{"compound": "SrCaAgBi", "space_group": "F-43m", "method": "r2SCAN+rVV10", "avg. Bader charge (Sr) [e]": 1.33, "avg. Bader charge (Ca) [e]": 1.37, "avg. Bader charge (Ag) [e]": -1.03, "avg. Bader charge (Bi) [e]": -1.66}
{"compound": "monoclinic Ca2Rh2GaSn3", "space_group": "Cm, #8", "method": "r²SCAN", "avg. Bader charge (Ca) [e]": 1.38, "avg. Bader charge (Rh) [e]": -1.19, "avg. Bader charge (Ga) [e]": -0.03, "avg. Bader charge (Sn) [e]": -0.11}